Calculated properties

Q: What does LAK on r²SCAN geometries give for an In atom (bonded to 6 O; 3.99 Å from the defect) at an O vacancy (charge 0; the missing O was bonded to 1 In, 2 Ga and 1 Zn; nearest metals In at 1.6 Å, Ga at 1.7 Å, Ga at 2.3 Å, Zn at 2.8 Å and Ga at 3.4 Å) in a-InGaZnO (In:Ga:Zn = 2:3:1) (remark: such values missed their lab check, which had only other elements; a learned potential made the glass; the sign means little, as η is near 1)?
A: The ¹¹⁵In NMR quadrupolar coupling parameter C_Q is 244 MHz.

Task: estimate the r2SCAN meta-GGA result for an In atom (bonded to 6 O; 3.81 Å from the defect) at an O vacancy (charge +2; the missing O was bonded to 3 In and 1 Ga; nearest metals In at 2.0 Å, In at 2.0 Å, Ga at 2.2 Å, In at 2.6 Å and Ga at 3.7 Å) in amorphous indium gallium oxide with an atomic In:Ga ratio of 3:1 (remark: such values missed their lab check, which had only other elements; a learned potential made the glass).
Answer: ¹¹⁵In NMR quadrupolar coupling parameter C_Q 165 MHz and electric field gradient asymmetry parameter 0.17

Q: What does HSE06 on r²SCAN geometries give for an In atom (bonded to 5 O; 3.20 Å from the defect) at an O vacancy (charge +2; the missing O was bonded to 3 In; nearest metals In at 1.9 Å, In at 2.2 Å, In at 2.5 Å, In at 3.0 Å and In at 3.2 Å) in amorphous indium zinc oxide with an atomic In:Zn ratio of 2:1 (remark: such values missed their lab check, which had only other elements; a learned potential made the glass)?
A: The ¹¹⁵In NMR quadrupolar coupling parameter C_Q is 359 MHz.

Task: estimate the r2SCAN meta-GGA result for an In atom (neighbours O at 2.04, 2.08, 2.32, 2.38 and 2.52 Å; H at 1.87 Å; nearest metal In at 3.09 Å; 1.87 Å from the defect) at interstitial H (charge -1; as H on metal; nearest metals In at 1.9 Å, In at 1.9 Å, In at 2.3 Å, In at 3.0 Å and Zn at 3.6 Å) in amorphous In-Zn oxide (In:Zn = 5:1) (remark: such values missed their lab check, which had only other elements; a learned potential made the glass; usually not the lowest form at this charge).
Answer: ¹¹⁵In NMR quadrupolar coupling parameter C_Q 281 MHz and electric field gradient asymmetry parameter 0.20

Task: estimate the LAK on r²SCAN geometries result for an In atom (bonded to 6 O at 2.10 to 2.32 Å) in In₂O₃ in the amorphous phase (sample 5, generated by quenching, no defect introduced) (remark: such values missed their lab check, which had only other elements; a learned potential made the glass).
Answer: ¹¹⁵In NMR quadrupolar coupling parameter C_Q -131 MHz

Task: estimate the HSE06 on r²SCAN geometries result for an In atom (with a share of the trapped electrons; neighbours O at 2.14, 2.16, 2.22 and 2.56 Å; nearest metal Zn at 2.81 Å; 1.44 Å from the defect) at an O vacancy (charge 0; the missing O was bonded to 1 In and 3 Zn; nearest metals In at 1.4 Å, Zn at 1.9 Å, Zn at 2.0 Å, Zn at 2.2 Å and Zn at 3.2 Å) in a-InGaZnO (In:Ga:Zn = 2:1:3) (remark: such values missed their lab check, which had only other elements; a learned potential made the glass; the sign means little, as η is near 1).
Answer: ¹¹⁵In NMR quadrupolar coupling parameter C_Q 245 MHz and electric field gradient asymmetry parameter 0.93

Task: estimate the LAK on r²SCAN geometries result for an In atom (bonded to 5 O at 2.03 to 2.28 Å) in a-InGaZnO (In:Ga:Zn = 3:2:1) (sample 8, generated by quenching, no defect introduced) (remark: such values missed their lab check, which had only other elements; a learned potential made the glass).
Answer: ¹¹⁵In NMR quadrupolar coupling parameter C_Q 255 MHz

Q: What does LAK on r²SCAN geometries give for an In atom (bonded to 6 O; 2.76 Å from the defect) at interstitial H (charge -1; as a hydroxyl; nearest metals Ga at 2.5 Å, Ga at 2.6 Å, In at 2.8 Å, Ga at 2.8 Å and Ga at 3.6 Å) in amorphous In-Ga-Zn oxide (In:Ga:Zn = 1:4:1) (remark: such values missed their lab check, which had only other elements; a learned potential made the glass; metals trap two of the electrons, and in HSE06 such forms are almost never as stable as charge +1; the sign means little, as η is near 1)?
A: The ¹¹⁵In NMR quadrupolar coupling parameter C_Q is -156 MHz.

Task: estimate the r2SCAN meta-GGA result for an In atom (neighbours O at 2.11, 2.13, 2.15, 2.24, 2.25 and 2.39 Å; nearest metal In at 3.35 Å; 3.11 Å from the defect) at interstitial H (charge +1; as a hydroxyl; nearest metals Ga at 2.4 Å, In at 2.6 Å, Ga at 2.9 Å, In at 2.9 Å and In at 3.1 Å) in amorphous In-Ga oxide (In:Ga = 2:1) (remark: such values missed their lab check, which had only other elements; a learned potential made the glass).
Answer: ¹¹⁵In NMR quadrupolar coupling parameter C_Q 196 MHz and electric field gradient asymmetry parameter 0.47

Q: What does LAK on r²SCAN geometries give for an In atom (bonded to 6 O at 2.05 to 2.28 Å) in amorphous indium gallium oxide with an atomic In:Ga ratio of 1:2 (sample 7, generated by quenching, no defect introduced) (remark: such values missed their lab check, which had only other elements; a learned potential made the glass)?
A: The ¹¹⁵In NMR quadrupolar coupling parameter C_Q is -217 MHz.

Task: estimate the LAK on r²SCAN geometries result for an In atom (bonded to 6 O; 2.70 Å from the defect) at interstitial H (charge -1; as a hydroxyl; nearest metals Zn at 2.3 Å, Ga at 2.6 Å, In at 2.7 Å, In at 2.7 Å and In at 2.8 Å) in a-InGaZnO (In:Ga:Zn = 1:2:1) (remark: such values missed their lab check, which had only other elements; a learned potential made the glass; metals trap two of the electrons, and in HSE06 such forms are almost never as stable as charge +1; includes a lasting rearrangement of the glass).
Answer: ¹¹⁵In NMR quadrupolar coupling parameter C_Q 219 MHz

Task: estimate the r2SCAN meta-GGA result for an In atom (bonded to 6 O; 2.65 Å from the defect) at an O vacancy holding one H (charge -1; as H on metal; the missing O was bonded to 3 In and 1 Ga; nearest metals Ga at 1.9 Å, In at 2.4 Å, In at 2.6 Å, In at 2.7 Å and In at 3.1 Å) in amorphous indium gallium oxide with an atomic In:Ga ratio of 1:1 (remark: such values missed their lab check, which had only other elements; a learned potential made the glass; it may ionize in a larger cell; metals trap two of the electrons, and in HSE06 such forms are almost never as stable as charge +1; includes a lasting rearrangement of the glass).
Answer: ¹¹⁵In NMR quadrupolar coupling parameter C_Q -185 MHz and electric field gradient asymmetry parameter 0.58

Q: What does r2SCAN meta-GGA give for an In atom (bonded to 6 O; 3.92 Å from the defect) at an O vacancy holding two H (charge 0; as two H on metals; the missing O was bonded to 2 In and 2 Zn; nearest metals In at 2.1 Å, Zn at 2.3 Å, In at 2.4 Å, Zn at 2.6 Å and Zn at 3.7 Å) in a-InGaZnO (In:Ga:Zn = 5:1:3) (remark: such values missed their lab check, which had only other elements; a learned potential made the glass)?
A: The ¹¹⁵In NMR quadrupolar coupling parameter C_Q is 112 MHz and the electric field gradient asymmetry parameter is 0.15.

Task: estimate the LAK on r²SCAN geometries result for an In atom (bonded to 6 O; 3.45 Å from the defect) at an O vacancy (charge +2; the missing O was bonded to 1 In and 2 Ga; nearest metals Ga at 2.1 Å, Ga at 2.2 Å, In at 2.8 Å, In at 3.4 Å and In at 3.5 Å) in a-InGaZnO (In:Ga:Zn = 3:1:1) (remark: such values missed their lab check, which had only other elements; a learned potential made the glass).
Answer: ¹¹⁵In NMR quadrupolar coupling parameter C_Q 163 MHz

Task: estimate the r2SCAN meta-GGA result for an In atom (with a share of the trapped electrons; neighbours O at 2.07, 2.20, 2.24 and 2.31 Å; H at 2.30 Å; nearest metal In at 2.80 Å; 1.95 Å from the defect) at an O vacancy with one H 2.3 Å away (charge -1; as H on metal; the missing O was bonded to 3 In and 1 Ga; the metals nearest to the vacant site are In at 1.9 Å, In at 1.9 Å, Ga at 2.1 Å, In at 2.6 Å and Ga at 3.6 Å) in InGaZnO₄ in the amorphous phase (remark: such values missed their lab check, which had only other elements; a learned potential made the glass; it may ionize in a larger cell; metals trap two of the electrons, and in HSE06 such forms are almost never as stable as charge +1).
Answer: ¹¹⁵In NMR quadrupolar coupling parameter C_Q -283 MHz and electric field gradient asymmetry parameter 0.22

Q: What does HSE06 on r²SCAN geometries give for an In atom (bonded to 6 O; 2.92 Å from the defect) at an O vacancy with one H 2.6 Å away (charge -1; as H on metal; the missing O was bonded to 3 In and 1 Zn; the metals nearest to the vacant site are Ga at 1.7 Å, In at 1.7 Å, In at 2.5 Å, In at 2.9 Å and Zn at 3.2 Å) in amorphous In-Ga-Zn oxide (In:Ga:Zn = 4:1:1) (remark: such values missed their lab check, which had only other elements; a learned potential made the glass; metals trap two of the electrons, and in HSE06 such forms are almost never as stable as charge +1)?
A: The ¹¹⁵In NMR quadrupolar coupling parameter C_Q is 88 MHz.